B5N2P2As [I-4m2], uniaxial strain ε = -3% along [001] by DFT (r2SCAN) -> lowest optical phonon at the zone centre (negative if imaginary) 173.2 cm⁻¹
ScIn3O6 [P-6m2] by DFT-PBEsol -> lowest optical phonon at the zone centre (negative if imaginary) 68.42 cm⁻¹, mean electronic relative permittivity 4.889, long-wavelength refractive index (mean over directions) 2.211
Zn2Mg2SeTe3 [R3m], in the Cd2Mg2SeTe3 lattice by DFT (r2SCAN) -> lowest optical phonon at the zone centre (negative if imaginary) 35.82 cm⁻¹, mean electronic relative permittivity 6.154, long-wavelength refractive index (mean over directions) 2.481
K3LuBr6 [C2/m], in the K3LaBr6 lattice by DFT-PBEsol -> lowest optical phonon at the zone centre (negative if imaginary) 14.63 cm⁻¹, mean electronic relative permittivity 2.733, long-wavelength refractive index (mean over directions) 1.653
Al5P2As2Sb [Imm2] by DFT (r2SCAN) -> lowest optical phonon at the zone centre (negative if imaginary) 65.79 cm⁻¹, mean lattice thermal conductivity at 300 K 33.32 W/(m K), mean lattice thermal conductivity at 300 K with a single isotope of each element 33.63 W/(m K)
Cs2AsCl5 [I4mm] by DFT (r2SCAN) -> lowest optical phonon at the zone centre (negative if imaginary) 36.97 cm⁻¹, mean electronic relative permittivity 2.779, long-wavelength refractive index (mean over directions) 1.667, birefringence (extraordinary less ordinary index) -0.133
MgZnSn2As4 [Pc] by hybrid DFT (HSE06) -> lowest optical phonon at the zone centre (negative if imaginary) 48.31 cm⁻¹
LaGe5 [Immm], +0.75% biaxial strain in the (100) plane by PET-OMat-S (machine-learned potential) -> lowest optical phonon at the zone centre (negative if imaginary) 56.99 cm⁻¹
VPtGa [P63/mmc] by PET-OMat-S (machine-learned potential) (remark: not the ground state) -> lowest optical phonon at the zone centre (negative if imaginary) 66.93 cm⁻¹
NbAuAl [P63/mmc] by SevenNet-l3i5 (machine-learned potential) -> lowest optical phonon at the zone centre (negative if imaginary) 15.59 cm⁻¹
Ca4Mg2Sb3As [Cm] by PET-MAD-S 1.6 (machine-learned potential) -> lowest optical phonon at the zone centre (negative if imaginary) 63.81 cm⁻¹
Pd2InGa [Fm-3m] by DFT-PBEsol -> lowest optical phonon at the zone centre (negative if imaginary) 105.2 cm⁻¹
TaTi2W2Mo [Amm2] by DFT-PBEsol -> lowest optical phonon at the zone centre (negative if imaginary) 113.2 cm⁻¹, electron-phonon coupling constant λ 0.714, electrons' mean free path at 300 K 4.418 nm
CaInGe [C2/m] by DFT-PBEsol -> lowest optical phonon at the zone centre (negative if imaginary) 65.80 cm⁻¹, electron-phonon coupling constant λ 0.500, electrons' mean free path at 300 K 6.661 nm
ZnPbP2 [I-42d], +3% biaxial strain in the (001) plane, other dimensions held by PET-OMat-S+D3(BJ) (machine-learned potential) -> lowest optical phonon at the zone centre (negative if imaginary) 61.46 cm⁻¹
K2NbO3F [I4mm] by DFT (r2SCAN) -> lowest optical phonon at the zone centre (negative if imaginary) 71.05 cm⁻¹, mean electronic relative permittivity 3.451, long-wavelength refractive index (mean over directions) 1.858, birefringence (extraordinary less ordinary index) -0.314
ZrSiO4 [I41/amd] by DFT (r2SCAN) -> lowest optical phonon at the zone centre (negative if imaginary) 139.2 cm⁻¹, mean lattice thermal conductivity at 300 K 22.19 W/(m K), lattice thermal conductivity across the c axis at 300 K 21.11 W/(m K), lattice thermal conductivity along the c axis at 300 K 24.34 W/(m K), mean lattice thermal conductivity at 300 K with a single isotope of each element 22.63 W/(m K); vs measured: thermal conductivity = 5.02 W/(m K) (zircon, ceramic, 298 K), thermal conductivity = 0.0401 W/(cm K) (zircon, single crystal, in the basal plane, 318.7 K, natural crystal with some impurity), thermal conductivity = 4.05 W/(m K) (zircon, single crystal, along c, 311 K, natural mineral, high vacuum apparatus)
MgSrPdAg [R3m] by SevenNet-0 (machine-learned potential) -> lowest optical phonon at the zone centre (negative if imaginary) 73.49 cm⁻¹
cubic Cs2HfBr6, initial space group: Fm-3m by DFT (r2SCAN) -> lowest optical phonon at the zone centre (negative if imaginary) 31.54 cm⁻¹, mean electronic relative permittivity 3.140, long-wavelength refractive index (mean over directions) 1.772, birefringence (extraordinary less ordinary index) 0.000
wurtzite MgTe [P63mc], uniaxial strain ε = -3% along [11-20] by BLYP -> lowest optical phonon at the zone centre (negative if imaginary) 42.65 cm⁻¹
AgCuZnSiTe4 [I-4] by HSE03+SOC -> lowest optical phonon at the zone centre (negative if imaginary) 45.78 cm⁻¹
Ge2O3 [P21/c] by DFT-PBEsol -> lowest optical phonon at the zone centre (negative if imaginary) 92.97 cm⁻¹, mean electronic relative permittivity 6.097, long-wavelength refractive index (mean over directions) 2.469
Sc2AlN3 [I4/mmm], under an applied pressure of 1.5 GPa by DFT (r2SCAN) -> lowest optical phonon at the zone centre (negative if imaginary) 49.51 cm⁻¹
hexagonal-diamond Ge [P63/mmc], (11-20) in-plane biaxial strain of +2.4%, no out-of-plane cell relaxation by Tersoff (force field) -> lowest optical phonon at the zone centre (negative if imaginary) 110.1 cm⁻¹